CuNb10Ti (P4mm, tetragonal)
functional: linear response in PBEsol
electron-phonon mass enhancement parameter λ: 1.23

delafossite CuYO2 (R-3m, rhombohedral)
functional: HSE06 hybrid DFT
theoretical direct band gap: 4.01 eV

PtPd3Ca2As3 (Imm2, orthorhombic)
functional: DFT (PBEsol)
thermal pressure coefficient at 300 K (PBEsol): 2.61 MPa/K

AgTlNa2Br4 (P4/mmm, tetragonal)
functional: r2SCAN meta-GGA
electronic dielectric constant: 4.03
minimum optical vibrational frequency: -35 1/cm
maximum zone-center phonon frequency with LO-TO splitting: 162 1/cm

ThSi (Pnma)
functional: DFT (PBEsol)
thermal pressure coefficient at 300 K (PBEsol): 2.39 MPa/K
absolute value of the thermal pressure coefficient at 300 K (PBEsol): 2.39 MPa/K

YAs2O4I (Amm2, orthorhombic)
functional: r2SCAN+rVV10
volumetric mass density: 5.23 g/cm³
E_hull (compound itself excluded from the hull): 72 meV/atom

ULiNaO4 (Pmc2_1, orthorhombic)
functional: HSE06 hybrid DFT
theoretical bandgap energy: 3.92 eV

Cs2AgYF6 (Fm-3m)
functional: HSE06 hybrid DFT
volume: 20.2 A^3/atom

Rh2S (Fm-3m, cubic)
functional: DFT (PBEsol)
logarithmic average phonon frequency ω_log: 11.3 meV
λL (clean limit): 94 nm
ξ0 (clean limit): 21 nm
relative spread of the superconducting gap Δk across the Fermi surface: 64 %
electron–phonon coupling constant times mean square phonon energy: 325 meV²
μ₀H_c(0 K): 127 mT

GaSeBr (P63mc)
functional: HSE06+D3
theoretical direct band gap: 2.70 eV
volumetric mass density: 4.77 g/cm³
E_hull (compound itself excluded from the hull): 12 meV/atom
observed: GaSeBr (phase not stated): density = 3.96 g/cm³

Al3Na2KF12 (C2/m, monoclinic)
functional: r2SCAN meta-GGA
heat of formation: -3.58 eV per atom

AgLuCaS3 (C2/m, monoclinic)
functional: DFT (PBEsol)
magnetic moment per atom: 0.00 μ_B/atom

Pt4YbGe12 (Im-3, cubic)
functional: r2SCAN meta-GGA
heat of formation: -0.33 eV per atom

Rb6Ca5In4Cl20 (P1)
functional: r2SCAN+rVV10
heat of formation: -2.20 eV per atom

CaBaGe (P4/nmm, tetragonal), temperature: 300, doping: 20
functional: r2SCAN meta-GGA
two-signed Seebeck coefficient at 300 K: -8 μV K⁻¹

Li2SiO3 (lithium metasilicate) (Cmc2_1, orthorhombic), gap: G0W0
functional: the Bethe-Salpeter equation (on r2SCAN's bands, from G0W0's gap)
theoretical first bright exciton energy (based on the G0W0 gap): 8.11 eV

TiHgNa2O4 (P2/c, monoclinic)
functional: r2SCAN meta-GGA
rigidity modulus: 45 GPa
Young's modulus (Y): 113 GPa

CaBeAl3 (I4mm)
functional: r2SCAN meta-GGA
electron-phonon resistivity at 300 K: 9.2 uOhm cm

CuScSi (P-62m, hexagonal)
functional: r2SCAN meta-GGA
width of the spectral range with hyperbolic behavior: 0.00 eV
chroma C*: 2
color coordinate L*: 75
a* (+ red, − green): 0.00
CIELAB yellow-blue coordinate b*: 2
minimum plasma energy over polarizations: 1.79 eV

ZrRb4Te3Se (Pnma, orthorhombic), gap: HSE06, wavelength: 589, thickness: 500
functional: r2SCAN with independent particles and HSE06's gap, where absorption reaches 1 per μm
remark: by direct transitions alone, 0.02 eV above the indirect gap
absorption onset (α = 1 μm⁻¹): 3.12 eV

AlScCO (R-3m, rhombohedral)
functional: HSE06 hybrid DFT
theoretical bandgap energy: 1.20 eV

LiBeP (P4/nmm)
functional: r2SCAN, of the electrons alone, at long wavelengths
index of refraction: 2.736
birefringence: 0.301

BiAc4Sb3O4 (Pm, monoclinic)
functional: r2SCAN+rVV10
volume: 25.8 A^3/atom

NbTlI6 (R-3, rhombohedral)
functional: r2SCAN+rVV10
magnetic moment per atom: 0.00 μ_B/atom